At the ωB97M-V/SMD//B3LYP-D4 with no outer waters level, the solution equilibrium Cl^- + [Co(H₂O)₆]^3+ <=> [CoCl(H₂O)₅]^2+ + H₂O with water as the solvent (remark: this method missed its lab check; the method's mean absolute error on like measurements is 8.1 log units) shows a log₁₀ K_bind (25 °C) of 14.4 and a standard free energy of reaction (ΔG°_r, 25 °C) of -82.4 kJ mol⁻¹.
According to PBE0-D3(BJ)/SMD//B3LYP-D4 with no outer waters, the displacement of 2 H₂O from [Cd(H₂O)₇]²⁺(aq) by HO₂⁻(aq) to form [Cd(HO₂)(H₂O)₅]⁺(aq) (ligand, in any protonation state: peroxide) (remark: the same calculation in ωB97M-V/SMD missed its lab check; the method's mean absolute error on like measurements is 8.8 log units; a structure keeps a stray imaginary mode) has a log₁₀ K_bind (25 °C) of 11.1.
At the PBE0-D3(BJ)/SMD//B3LYP-D4 with no outer waters level, the displacement of 2 H₂O from [Zn(H₂O)₆]²⁺(aq) by C₃H₆NO₃⁻(aq) to form [Zn(C₃H₆NO₃)(H₂O)₄]⁺(aq) (ligand, in any protonation state: L-serinate) (remark: the same calculation in ωB97M-V/SMD missed its lab check; the method's mean absolute error on like measurements is 8.8 log units) shows a log₁₀ K_bind (25 °C) of 12.8.
According to r2SCAN-D4/SMD//B3LYP-D4 with no outer waters, the aqueous equilibrium [Ni(H2O)6]²⁺ + H3SiO4⁻ ⇌ [Ni(H3SiO4)(H2O)5]⁺ + H2O (ligand, in any protonation state: silicate) (remark: the same calculation in ωB97M-V/SMD missed its lab check; the method's mean absolute error on like measurements is 8.8 log units) has a log₁₀ K_bind (25 °C) of 11.1.